DFT results

According to r²SCAN+rVV10, the reaction Ru(dmbd)(CO)3 → C9H9O3Ru* + H* (by C-H scission, on the surface's metal atoms; Ru(dmbd)(CO)3 = tricarbonyl(2,3-dimethylbutadiene)ruthenium) on Ru(0001) with a (2×2) overlayer of 0.25 ML O in hcp hollow sites (1.01 nm² cell) has a Bader charge of the reacting Ru atom at the transition state of 0.08 e, a Bader charge of the reacting C atom at the transition state of -0.15 e and a Bader charge of the reacting H atom at the transition state of -0.04 e.